Simulation summary

When WMo3 in Fm-3m is calculated with r²SCAN, the atomic volume is 15.7 A^3/atom.
We ran r2SCAN+rVV10 on cubic Hg3B2H8Te2 in I2_13, #199 and found that its atomic volume is 15.6 A^3/atom.
When monoclinic ZnBiLaO4 in P2_1/c, #14 is calculated with r2SCAN+rVV10, the atomic volume is 15.7 A^3/atom.
When monoclinic TiAuSe3 in C2/m, #12 (no spin) is calculated with r2SCAN+rVV10, the atomic volume is 24.3 A^3/atom.
When orthorhombic CdNdFrPo3 in Cmcm, #63 is calculated with r2SCAN+rVV10, the atomic volume is 41.1 A^3/atom.
When orthorhombic VCaC in Cmcm, #63 (no spin) is calculated with r²SCAN, the atomic volume is 20.8 A^3/atom.
We ran r2SCAN+rVV10 on monoclinic Sb2SiS5 in Cc, #9 and found that its atomic volume is 27.8 A^3/atom.
When orthorhombic LiSi2N3 in Imm2, #44 is calculated with r²SCAN, the atomic volume is 9.6 A^3/atom.
We ran r²SCAN on rhombohedral NbLi2O3 in R-3c, #167 and found that its atomic volume is 9.2 A^3/atom.
We ran r²SCAN on orthorhombic Ge2RuO6 in Pbcn, #60 and found that its atomic volume is 9.6 A^3/atom.
We ran r²SCAN on In2Ga4O9 in P-3c1 and found that its atomic volume is 10.6 A^3/atom.
When rhombohedral Cr7AlO12 in R3, #146 is calculated with r2SCAN+U, the atomic volume is 9.6 A^3/atom.